Computed values

Calculations on Sc(Me-amd)Cp2 adsorbed on Al/Sc-terminated Al3Sc(111) precovered with 6.9 H per nm² (2.03 nm² cell, Me-amd: N,N'-dimethylacetamidinate) with RPBE//rev-vdW-DF2 (remark: the same calculation in rev-vdW-DF2 missed its lab check on clean surfaces; the search may have missed a lower arrangement of the layer) yield an energy of adsorption (negative = exothermic) of 0.34 eV and a change in E_ads with respect to the pristine surface (positive = less strongly bound) of 0.20 eV.